DFT results

formula & space group & case & theory & remark & result \\
\hline
Sn3Si2 & Cm & point defect Va_Si⁰ (site 2 of 4), 30-site supercell & r²SCAN+SOC & - & electronic density of states near the Fermi level (within about 0.4 eV) 0.233 states/eV per atom \\
PdRhNi2AsP & P4mm & - & r²SCAN-L & - & electronic density of states near the Fermi level (within about 0.4 eV) 0.501 states/eV per atom \\
TaCo4Cu & F-43m & - & DFT (PBEsol) & - & electronic density of states near the Fermi level (within about 0.4 eV) 1.245 states/eV per atom; near-E_F spin polarization -44.05 %; maximum site-projected spin moment 0.763 Bohr magnetons \\
tungsten dioxide (WO2) & Pbcn & - & DFT (PBEsol) & - & electronic density of states near the Fermi level (within about 0.4 eV) 0.317 states/eV per atom \\
LaAgAl4Ge2 & R-3m & point defect Va_Ge⁰, 32-site supercell & LAK & - & electronic density of states near the Fermi level (within about 0.4 eV) 0.251 states/eV per atom \\
Y4Co4InGa & P4/m & - & DFT-LDA & - & electronic density of states near the Fermi level (within about 0.4 eV) 0.958 states/eV per atom; near-E_F spin polarization -7.56 %; maximum site-projected spin moment 0.266 Bohr magnetons \\
D022 niobium trialuminide & - & point defect In_Nb, with 11.1% indium & HISS & - & electronic density of states near the Fermi level (within about 0.4 eV) 0.187 states/eV per atom \\
MgSnIn4Se8 & R3m & point defect Mg_In⁰ (4-fold site), 28-site supercell & r2SCAN meta-GGA & - & electronic density of states near the Fermi level (within about 0.4 eV) 0.177 states/eV per atom \\
ZrOsAs & P31m & point defect Sb_As (next to 6 Os and 3 Zr), 1 out of 9 & HSE06 hybrid DFT & doubtful: the cells may differ in a second way, such as a distortion that only some of them made, so their differences needn't come from the stated change & electronic density of states near the Fermi level (within about 0.4 eV) 0.347 states/eV per atom \\
Ir2Co4Ni & Imm2 & - & r2SCAN meta-GGA & - & electronic density of states near the Fermi level (within about 0.4 eV) 1.053 states/eV per atom; near-E_F spin polarization -47.67 %; maximum site-projected spin moment 2.047 Bohr magnetons \\
Hf3MoFe8 & Cm & neutral Fe vacancy (site 2 of 4), 36-atom cell & DFT (PBEsol) & - & electronic density of states near the Fermi level (within about 0.4 eV) 1.227 states/eV per atom; near-E_F spin polarization -4.97 %; net spin magnetisation per cell 29.06 Bohr magnetons; maximum site-projected spin moment 1.655 Bohr magnetons \\
Ca3AuIn3Ge2 & P31m & point defect H_i⁰, 27-site supercell & HSE06 hybrid DFT & - & electronic density of states near the Fermi level (within about 0.4 eV) 0.184 states/eV per atom \\